Computed values

At the r2SCAN+SOC level, a neutral Pd-on-Pt antisite defect (site 4 of 5) in Pt12Pd3Ga (P4/mmm) (calculated in a cell of 32 atoms) shows a density of electronic states g(E) within roughly 0.4 eV on either side of the Fermi level of 1.142 states/eV per atom. According to r2SCAN+D3(BJ)-ATM, O substituting for Cl (site 1 of 2) in KNa2YCl6 (R3) (1 in 18) (remark: doubtful) has a theoretical largest energy gap near the Fermi level of 3.807 eV. According to HSE12s, In4Bi(001) surface (C2/m) (16.5 Å thick layer) has a theoretical energy gap of 0.0 eV. According to HSE06, the (100) surface of CaZn3Al (I4mm) (4.2 Å film) has a theoretical energy gap of 0.0 eV.